First-principles data

HSE06 predicts that Hf2CuSn [P4/mmm] has an electronic DOS in a window of about ±0.2 eV centered on the Fermi energy of 0.628 states/eV per atom, an average Fermi velocity of 4.268 10⁵ m/s, a VRH shear modulus G of 46.88 GPa, a Young's modulus (Voigt–Reuss–Hill average) of 124.0 GPa, an elastic tensor component C11 of 159.9 GPa and an elastic tensor component C12 of 86.06 GPa.

optB86b-vdW predicts that Y2GaC [R-3m] has an electronic DOS in a window of about ±0.2 eV centered on the Fermi energy of 0.863 states/eV per atom and an average Fermi velocity of 2.985 10⁵ m/s.